- Ce-doped tetragonal HfO2 (P42/nmc) with 37.5% of the cation sites substituted, σ = 0, single SQS configuration, Hf20Ce12O64: r2SCAN+rVV10 (remark: the tetragonal cell is distorted, and is tetragonal only on average) density (ρ) 9.067 g/cc, effective frequency of the polar phonons 254 cm⁻¹
- wurtzite GaN with Gd on 25% of the cation sites, stress-free, one quasi-random Ga36Gd12N48 cell: r2SCAN+rVV10 density (ρ) 6.814 g/cc, effective polar phonon frequency perpendicular to the c axis 490 cm⁻¹, effective polar phonon frequency for E ∥ c 428 cm⁻¹
- Ti-substituted Hf0.5Zr0.5O2 (monoclinic, P21/c) with a Ti cation fraction of 6.25%, εxx = εyy = -3% referred to the polar phase's (001) plane, this phase's own lowest-energy orientation, one SQS realization, Hf15Zr15Ti2O64: r2SCAN+rVV10 density (ρ) 8.128 g/cc, effective frequency of the polar phonons 367 cm⁻¹
- polar o-HfO2 with 6.25% of the cations replaced by Nd and 1.56% of the O sites left vacant as compensation, σ = 0, single SQS configuration, Hf30Nd2O63: r2SCAN+rVV10 density (ρ) 10.249 g/cc, effective frequency of the polar phonons 300 cm⁻¹
- Ti-doped tetragonal HfO2 (P42/nmc) with 12.5% of the cation sites substituted, εxx = εyy = +2% referred to the polar phase's (001) plane, this phase's own lowest-energy orientation, one SQS realization, Hf28Ti4O64: r2SCAN+rVV10 (remark: the tetragonal cell is distorted, and is tetragonal only on average) density (ρ) 9.581 g/cc, effective frequency of the polar phonons 242 cm⁻¹
- wurtzite-structure Al0.67Sc0.33N with 16.7% of its cation sites occupied by Y, (0001) film, εxx = εyy = -1%, single SQS cell (Al24Sc16Y8N48): r2SCAN+rVV10 density (ρ) 3.806 g/cc, effective polar phonon frequency perpendicular to the c axis 562 cm⁻¹, effective polar phonon frequency for E ∥ c 436 cm⁻¹
- HfO2 in the tetragonal P42/nmc structure with Sc replacing 6.25% of the cations, charge-balanced by vacancies on 1.56% of the O sites, εxx = εyy = -1% referred to the polar phase's (111) plane, this phase's own lowest-energy orientation, one SQS realization, Hf30Sc2O63: r2SCAN+rVV10 (remark: the tetragonal cell is distorted, and is tetragonal only on average) density (ρ) 10.123 g/cc, effective frequency of the polar phonons 239 cm⁻¹
- monoclinic (P21/c) HfO2 with Ge on 18.8% of the cation sites, stress-free, one quasi-random Hf26Ge6O64 cell: r2SCAN+rVV10 (remark: the monoclinic phase is strongly distorted) density (ρ) 9.403 g/cc, effective frequency of the polar phonons 332 cm⁻¹
- AlN (wurtzite), Mg content 16.7% and Hf content 16.7% of cation sites, (0001) film, εxx = εyy = 0%, single SQS cell (Al32Mg8Hf8N48): r2SCAN+rVV10 density (ρ) 4.789 g/cc, effective polar phonon frequency perpendicular to the c axis 610 cm⁻¹, effective polar phonon frequency for E ∥ c 504 cm⁻¹
- polar orthorhombic (Pca21) ZrO2 with Ce on 6.25% of the cation sites, (111) film at -3% biaxial strain, one quasi-random Zr30Ce2O64 cell: r2SCAN+rVV10 density (ρ) 6.302 g/cc, effective frequency of the polar phonons 306 cm⁻¹
- solid Cu2(C10H21N2)2 (C10H21N2 has SMILES CCC(C)N=C(C)[N-]C(C)CC), molecular crystal, space group C2/c, 2 formula units per primitive cell, an ordered model of a disordered crystal: rev-vdW-DF2 (remark: the crystal's structure is less sure, from a coarse mesh) D_calc 1.321 g/cc, lattice parameter (unique axis) 10.853 angstrom
- Si46N32C26H28 model of a-SiCN:H at 21 at% H, for a set of 5 structural models, each with 132 atoms: r2SCAN+rVV10 (remark: the glass is a bond-switching model) density 2.45 g/cm³
- GaN (wurtzite), Mg content 4.17% and Ge content 4.17% of cation sites, σ = 0, single SQS configuration, Ga44Mg2Ge2N48: r2SCAN+rVV10 density (ρ) 5.999 g/cc, effective polar phonon frequency perpendicular to the c axis 555 cm⁻¹, effective polar phonon frequency for E ∥ c 532 cm⁻¹
- polar o-ZrO2 co-doped with cation-site Y (12.5%) and anion-site F (6.25%), σ = 0, single SQS configuration, Zr28Y4O60F4: r2SCAN+rVV10 density (ρ) 5.903 g/cc, effective frequency of the polar phonons 299 cm⁻¹
- Mn-doped monoclinic Hf0.5Zr0.5O2 (P21/c) with Mn on 9.38% of cation sites and charge-compensating vacancies on 4.69% of O sites, σ = 0, single SQS configuration, Zr15Hf14Mn3O61: r2SCAN+rVV10 density (ρ) 7.508 g/cc, effective frequency of the polar phonons 342 cm⁻¹
- Ca-doped monoclinic Hf0.5Zr0.5O2 (P21/c) with Ca on 3.12% of cation sites and charge-compensating vacancies on 1.56% of O sites, εxx = εyy = -1% referred to the polar phase's (001) plane, this phase's own lowest-energy orientation, one SQS realization, Zr16Hf15CaO63: r2SCAN+rVV10 density (ρ) 7.871 g/cc, effective frequency of the polar phonons 356 cm⁻¹
- CaAl2 (Fd-3m), random distribution of calcium vacancies, c = 5.9/100 per lattice site, or 18% relative to Ca sites only: PBEsol D_calc 2.35 g/cc, volume change relative to the perfect crystal with the same number of lattice sites (uncertainty at least 0.5 percentage points) -1.8 %
- Hf0.5Zr0.5O2 in the tetragonal P42/nmc structure with Al replacing 6.25% of the cations, charge-balanced by vacancies on 1.56% of the O sites, εxx = εyy = -2% referred to the polar phase's (001) plane, this phase's own lowest-energy orientation, one SQS realization, Hf15Zr15Al2O63: r2SCAN+rVV10 density (ρ) 8.238 g/cc, effective frequency of the polar phonons 225 cm⁻¹
- ZrO2 in the tetragonal P42/nmc structure with Ba replacing 3.12% of the cations, charge-balanced by vacancies on 1.56% of the O sites, εxx = εyy = -1% referred to the polar phase's (111) plane, this phase's own lowest-energy orientation, one SQS realization, Zr31BaO63: r2SCAN+rVV10 density (ρ) 6.076 g/cc, effective frequency of the polar phonons 198 cm⁻¹
- wurtzite-structure AlN with 33.3% of its cation sites occupied by Ga, σ = 0, single SQS configuration, Al32Ga16N48: r2SCAN+rVV10 density (ρ) 4.292 g/cc, effective polar phonon frequency perpendicular to the c axis 635 cm⁻¹, effective polar phonon frequency for E ∥ c 594 cm⁻¹
- wurtzite Al0.75Sc0.25N with Y on 16.7% of the cation sites, (0001) film at +2% biaxial strain, one quasi-random Al28Sc12Y8N48 cell: r2SCAN+rVV10 density (ρ) 3.721 g/cc, effective polar phonon frequency perpendicular to the c axis 541 cm⁻¹, effective polar phonon frequency for E ∥ c 415 cm⁻¹
- Pr-doped monoclinic ZrO2 (P21/c) with Pr on 6.25% of cation sites and charge-compensating vacancies on 1.56% of O sites, σ = 0, single SQS configuration, Zr30Pr2O63: r2SCAN+rVV10 density (ρ) 5.884 g/cc, effective frequency of the polar phonons 336 cm⁻¹
- wurtzite-structure BeO with 4.17% of its cation sites occupied by Mg, σ = 0, single SQS configuration, Be46Mg2O48: r2SCAN+rVV10 density (ρ) 3.043 g/cc, effective polar phonon frequency perpendicular to the c axis 713 cm⁻¹, effective polar phonon frequency for E ∥ c 672 cm⁻¹
- monoclinic (P21/c) HfO2, clamped to the polar phase's (011) plane at +2% biaxial strain, in its own lowest orientation: r2SCAN+rVV10 density (ρ) 10.710 g/cc, effective frequency of the polar phonons 333 cm⁻¹
- monoclinic (P21/c) ZrO2, clamped to the polar phase's (111) plane at -1% biaxial strain, in its own lowest orientation: r2SCAN+rVV10 (remark: the monoclinic phase is strongly distorted) density (ρ) 5.811 g/cc, effective frequency of the polar phonons 310 cm⁻¹
- GaN (wurtzite), Mg content 4.17% and Ta content 2.08% of cation sites, σ = 0, single SQS configuration, Ga45Mg2TaN48: r2SCAN+rVV10 density (ρ) 6.117 g/cc, effective polar phonon frequency perpendicular to the c axis 550 cm⁻¹, effective polar phonon frequency for E ∥ c 522 cm⁻¹
- cation-codoped polar orthorhombic ZrO2 containing Ga (6.25% of cation sites) and Ta (6.25% of cation sites), σ = 0, single SQS configuration, Zr28Ga2Ta2O64: r2SCAN+rVV10 density (ρ) 6.306 g/cc, effective frequency of the polar phonons 298 cm⁻¹
- solid Ru(C5H3BrI)(C5H5) (C5H3BrI has SMILES Brc1c[cH-]cc1I), molecular crystal, space group P212121, 4 formula units per primitive cell, hypothetical packing copied from the Fe analogue: rev-vdW-DF2 D_calc 2.717 g/cc, smallest lattice constant 9.860 angstrom, second-longest unit-cell edge 10.120 angstrom, length of the longest crystallographic axis 10.682 angstrom, lowest optical phonon frequency at Γ 31 cm⁻¹
- AlN (wurtzite), Be content 12.5% and Sn content 12.5% of cation sites, σ = 0, single SQS configuration, Al36Be6Sn6N48: r2SCAN+rVV10 density (ρ) 3.940 g/cc, effective polar phonon frequency perpendicular to the c axis 604 cm⁻¹, effective polar phonon frequency for E ∥ c 564 cm⁻¹
- aluminum (Fm-3m), randomly located boron interstitial defects (B_i), 2.9 defects per 100 lattice sites: PBEsol D_calc 2.75 g/cc, volume change relative to the perfect crystal with the same number of lattice sites (uncertainty at least 0.5 percentage points) 1.8 %
- solid Ga2(tBu)2(NEtMe)2Cl2, molecular crystal, space group P-421c, 4 formula units per primitive cell, hypothetical packing copied from the Al analogue: rev-vdW-DF2 D_calc 1.417 g/cc, lattice constant a 11.980 Å, lattice constant c 14.395 Å
- solid Zn2(C6H12NS2)4 (C6H12NS2 has SMILES CCN(C(=S)[S-])C(C)C), molecular crystal, space group P21/c, 2 formula units per primitive cell: rev-vdW-DF2 D_calc 1.495 g/cc, lattice parameter (unique axis) 14.849 angstrom, lowest optical phonon frequency at Γ 28 cm⁻¹